Computed values

Calculations on hole transport in Bi4Nb2O11 (space group P-1, triclinic) with HSE06 with spin–orbit coupling (remark: The holes are so heavy that they may hop rather than move in bands, which the calculation assumes) yield a Seebeck coefficient at 900 K (doping 1e+18 per cm³) of 782 μV/K, a Seebeck coefficient at 900 K (doping 1e+19 per cm³) of 583 μV/K, a Seebeck coefficient at 900 K (doping 1e+20 per cm³) of 385 μV/K and a Seebeck coefficient at 900 K (doping 1e+21 per cm³) of 184 μV/K.
With r2SCAN with spin–orbit coupling, we obtain for n-type carriers in perovskite NdScO3 a Seebeck coefficient at 900 K (doping 1e+18 per cm³) of -801 μV/K, a Seebeck coefficient at 900 K (doping 1e+19 per cm³) of -602 μV/K, a Seebeck coefficient at 900 K (doping 1e+20 per cm³) of -405 μV/K and a Seebeck coefficient at 900 K (doping 1e+21 per cm³) of -212 μV/K.